First-principles data

compound	space group	system	method	remark	result
otherwise H-terminated Si(110)	-	band of the Ge-H stretch of GeH bonded to Ge and two Si (one mode per cell) at the reacting site before the step Cl* + H* → HCl(g) (at two bonded surface atoms (Ge-Cl and Ge-H)), 1.3 nm² per periodic cell	rev-vdW-DF2	-	ν̃_harm 1988 1/cm
β-Si3N4	P63/m	Ti on Si's site next to interstitial H, charge -1, Cs symmetry, local vibrational mode: the 2nd highest of 8	RPBE at r2SCAN's lattice	-	ν_harm 1614 1/cm
amorphous SiO₂ surface with 4.1 OH groups per nm²	-	loss peak (mostly the bend of OH bonded to Si; the lower in wavenumber of 2 such) in the infrared difference spectrum (after less before, reacting groups only, field normal to the surface, 20 cm-1 line width) of the step O-H* + O-Hf(C5H5)(NMe2)2* → (O)2Hf(C5H5)(NMe2)* + HNMe2 (earlier: HfCp(NMe2)3 binds at O-H and loses NMe2 as HNMe2), 1.5 nm² per periodic cell	r2SCAN+rVV10	such values missed their lab check in r2SCAN+rVV10; one small patch, and a learned potential made the glass; the product may have lower forms	ν̃_harm 1063 1/cm
m-HfO₂	-	boron interstitial, charge +1, C1 symmetry, local vibrational mode: the 2nd highest of 2, an asymmetric O-B-O stretch	PBEsol at r2SCAN's lattice	its lab check passed, but had no case like this	ν_harm 1010 1/cm
hafnon (HfSiO₄)	-	hydrogen interstitial next to a boron-on-silicon substitution, charge 0, C1 symmetry, local vibrational mode: the 2nd highest of 4	r2SCAN meta-GGA	its lab check passed, but had no case like this	ν_harm 1221 1/cm; harmonic vibrational frequency with the defect's ¹¹B replaced by ¹⁰B 1262 1/cm